DFT results

O at the [11̄0]-tilt Σ11 (113) symmetric grain boundary in fcc Rh, interstitial, 8.35 solute atoms/nm² / r2SCAN meta-GGA / minimum O–Rh separation: 1.92 Å / Bader charge of the O solute: -0.91 e / normal expansion relative to the clean grain boundary: 0.53 Å